HCl* on Cl-precovered Rh(111), 7.0 Cl nm⁻² (1.01 nm² of surface per periodic cell) was studied in rev-vdW-DF2, where its Cl-H bond length within the adsorbate equals 1.31 Å.